First-principles data

Calculations on As_Ga–S_As in cubic gallium monoarsenide (charge +1, atom: S with 3 Ga at 2.35 to 2.36 Å, part of the defect) with PBEsol ΔSCF on r2SCAN geometries (remark: such values missed their lab check, which had only other elements; one k-point can split like atoms by about 0.3 eV) yield a ΔEB(S 2p) relative to S_As (q = +1) of -0.76 eV. With HSE06 ΔSCF on HSE06+D3(BJ) geometries, we obtain for an S atom (bonded to 3 W at 2.36 to 2.37 Å; 3.2 Å from the defect's centre; 1.4 Å into the monolayer WS2 from the other interface) at an S vacancy (charge 0; 1.5 Å into the monolayer WS2 from the interface) in a stack of amorphous HfO2/monolayer WS2 stack (remark: atoms' shifts narrowly missed their lab check; one small model of the interface) a S 2p core-level shift relative to the same atom in the defect-free structure of -0.10 eV. With HSE06 ΔSCF on HSE06+D3(BJ) geometries, we obtain for an added S atom (bonded to 3 Al at 2.23 to 2.38 Å; 1.0 Å into the amorphous Al2O3 from the interface) at S on O's site (charge 0; 1.0 Å into the amorphous Al2O3 from the interface) in a stack of amorphous Al2O3/monolayer MoS2 stack (remark: atoms' shifts narrowly missed their lab check; one small model of the interface; includes this model's interface dipole) a ΔEB(S 2p) relative to the mean defect-free monolayer MoS2 line of -1.88 eV. With HSE06 ΔSCF on r2SCAN geometries, we obtain for S on Zn's site in zinc-blende ZnS [F-43m] (charge 0, atom: S with 3 Zn at 2.25 Å, 3.2 Å from the defect) (remark: such values missed their lab check, which had only other elements) a ΔBE(S 2p) vs. defect-free bulk of -0.99 eV. Calculations on S on N's site next to S on N's site in wurtzite AlN [P63mc] (charge 0, atom: S with 4 Al at 2.20 to 2.42 Å, part of the defect) with r2SCAN ΔSCF (remark: such values missed their lab check, which had only other elements) yield a ΔEB(S 2p) relative to S_N (q = +1) of -0.79 eV, a S 2p initial-state CLS vs. S_N (q = +1) of -0.70 eV and a final-state contribution to the S 2p core-level shift relative to S on the N site in charge state +1 of -0.09 eV. With r2SCAN ΔSCF, we obtain for La_Hf–S_O in monoclinic hafnium(IV) oxide [P21/c, No. 14] (charge -1, on the O site with 3 Hf at 2.04 to 2.14 Å, atom: S with 4 Hf at 2.40 to 3.21 Å, 9 O at 2.64 to 3.08 Å and 1 La at 2.76 Å, part of the defect) (remark: such values missed their lab check, which had only other elements) a ΔEB(S 2p) relative to S_O (q = 0) of -0.31 eV, a S 2p initial-state CLS vs. S_O (q = 0) of -0.27 eV and a final-state contribution to the S 2p core-level shift relative to S on the O site in charge state 0 of -0.04 eV. Calculations on Li on Ga's site next to S on O's site in beta-Ga2O3 [C2/m] (charge 0, on the Ga site with 4 O at 1.84 to 1.87 Å and the O site with 3 Ga at 1.84 to 1.94 Å, atom: S with 1 O at 1.73 Å, 2 Ga at 2.29 to 2.52 Å and 1 Li at 2.52 Å, part of the defect) with HSE06 ΔSCF on r2SCAN geometries (remark: such values missed their lab check, which had only other elements) yield a ΔEB(S 2p) relative to S_O (q = 0) of 1.37 eV.